Computed values

[PBEsol ΔSCF on r2SCAN+rVV10 geometries] α-cristobalite SiO2(101) with 4.9 single silanols per nm², surface O atom (bonded to Si, and to Ga of the adsorbate; 0.3 Å below the adsorbate-free surface's top heavy atom) beside the adsorbed product of the step O-GaCl2* + H → O-GaCl* + HCl (earlier: GaCl3 monomer binds at O-H and loses Cl as HCl), coverage 0.61 per nm² (remark: its lab check passed, but had no case like this; the product may have lower forms): BE(O 1s) relative to E_vac of the surface prior to adsorption (single-line experimental calibration) = 536.81 eV, O 1s core-level shift with respect to the substrate line = -1.13 eV
[PBEsol ΔSCF on r2SCAN+rVV10 geometries] hydroxylated monoclinic HfO2(-111) surface (2.3 terminal OH/nm², 2.3 bridging OH/nm²), surface O atom (bonded to 3 Hf, and to C of the adsorbate; 1.0 Å below the adsorbate-free surface's top heavy atom) beside intact adsorbed COS, coverage 0.76 per nm² (remark: its lab check passed, but had no case like this; at best metastable, as a reacted form is lower): BE(O 1s) relative to E_vac of the surface prior to adsorption (single-line experimental calibration) = 537.46 eV, O 1s core-level shift with respect to the substrate line = 2.12 eV
[r2SCAN ΔSCF on r2SCAN+rVV10 geometries] hydroxylated wurtzite ZnO(0001) (5.6 bridging OH/nm²), O atom (bonded to C, and to Zn of the surface; accepting an H bond from O; one of 2 alike) of intact adsorbed CO2, coverage 0.92 per nm² (remark: the slab has an unscreened polarization field; the slab's own field lowers the top's lines by roughly 0.2 eV against the substrate's; a bond of the surface opens): BE(O 1s) relative to E_vac of the surface prior to adsorption (single-line experimental calibration) = 534.40 eV, O 1s core-level shift with respect to the substrate line = 1.13 eV, ΔBE_initial(O 1s) vs. substrate peak = -0.15 eV